{"formula": "tetragonal RbK3Se2", "sg": "P-4m2", "xc": "GGA-PBEsol", "lowest optical phonon frequency at Γ (imaginary shown as negative) [cm-1]": 63.70, "mean clamped-ion dielectric constant": 3.378, "Tr(κ_L)/3 at 300 K [W/m·K]": 1.476, "phonon thermal conductivity κ_ph in the plane normal to c at 300 K [W/m·K]": 1.566, "lattice contribution to the c-axis thermal conductivity at 300 K [W/m·K]": 1.294, "average lattice thermal conductivity of the isotopically pure crystal at 300 K [W/m·K]": 1.483}
{"formula": "ilmenite-type CdSnO3", "case": "uniaxial strain ε = -1.5% along [11-20]", "xc": "r²SCAN", "lowest optical phonon frequency at Γ (imaginary shown as negative) [cm-1]": 108.9, "mean clamped-ion dielectric constant": 4.309, "directionally averaged long-wavelength refractive index": 2.076}
{"formula": "orthorhombic Mg3Co2Cu", "sg": "Cmmm", "xc": "HSE06", "lowest optical phonon frequency at Γ (imaginary shown as negative) [cm-1]": 93.39}
{"formula": "monoclinic InAl2GaBAs5", "sg": "Cm", "case": "(001) biaxial strain, ε = +1%", "xc": "MACE-MPA-0 (machine-learned potential)", "lowest optical phonon frequency at Γ (imaginary shown as negative) [cm-1]": 52.05}